The recoil ejection of Ga from the surface of GaAs(100)-(2×2), ending in As-S pairs (kick along the outward normal to the Ga atom, which has 3 Ga-As and 1 Ga-S bonds to the surface and lies 1.50 Å below the highest atom, 1.28 nm² cell at 0 K, one trajectory after a recoil of 9.38 eV) was studied in r²SCAN molecular dynamics, where its kinetic energy of the gallium atom's motion normal to the surface at 94.31 fs into the trajectory equals 3.44 eV, its kinetic energy of the gallium atom's motion normal to the surface at 111.55 fs into the trajectory equals 2.92 eV, its kinetic energy of the gallium atom's motion normal to the surface at 130.16 fs into the trajectory equals 2.40 eV, its kinetic energy of the gallium atom's motion normal to the surface at 150.33 fs into the trajectory equals 1.93 eV, its kinetic energy of the gallium atom's motion normal to the surface at 172.22 fs into the trajectory equals 1.54 eV and its kinetic energy of the gallium atom's motion normal to the surface at 195.6 fs into the trajectory equals 1.31 eV.